Calculated properties

We ran PBEsol0 on SrCaGe (strontium calcium germanide) [F-43m, #216] and found that its Hill-averaged shear modulus G_H is 22.44 GPa, its Hill-averaged Young's modulus is 54.46 GPa, its c11 is 77.29 GPa, its c12 is 8.84 GPa, its c44 is 16.81 GPa and its ν_H is 0.213.
We ran rVV10 on HgPbS2 [P-4m2] (remark: without LO-TO splitting) and found that its highest optical phonon frequency at Γ is 239 cm^-1.
We ran hybrid DFT (HSE06) on Sn2NiF6 (tin nickel fluoride) [P-3, #147] and found that its calculated bandgap is 4.6 eV.
We ran MS0 on BeCdGe2P4 [I-4, #82] and found that its formation energy per atom is -0.2 eV per atom.
We ran optPBE-vdW on MgCd3SeTe3 [Pmm2, #25] and found that its transverse wave speed c_T in a polycrystalline solid is 1.597 km/s and its Θ_D (elastic) is 164.6 K.
We ran DFT (r2SCAN) on CuAl2AsS2 [I-4m2] and found that its formation energy per atom is -0.8 eV per atom.
We ran PET-OMAD-S (machine-learned potential) on ZrHf3CN3 [Amm2, #38] and found that its bulk elastic modulus is 250 GPa.
When CaCdSi (calcium cadmium silicide) [F-43m, #216] is calculated with DFT (r2SCAN) (remark: without LO-TO splitting), the highest optical phonon frequency at Γ is 282 cm^-1.
When TaW7 [P4/mmm] is calculated with MS2 (remark: doubtful: it includes the strain energy of another functional's geometry), the formation energy per atom is 0.0 eV per atom.
We ran TM on Hf2PtSe3Te3 [Cm, #8] (under uniaxial strain of -1% in the [010] direction) and found that its calculated bandgap is 0.3 eV.
When Cu2MoBr6 (copper molybdenum bromide) [R-3, #148] (under biaxial strain of -1.2% in the (0001) plane) is calculated with HSE06+D3(BJ), the maximum site-projected spin moment is 1.667 Bohr magnetons, the strain energy per atom is 1.788 meV atom⁻¹ and the avg. in-plane stress (+ = tension) is -1.007 GPa.
When Pb4CdS3Se2 [I4mm] is calculated with DFT (PBEsol) (remark: doubtful: differences from other cells or methods may come from unequal k-meshes, smearings or other settings; without LO-TO splitting), the highest optical phonon frequency at Γ is 211 cm^-1.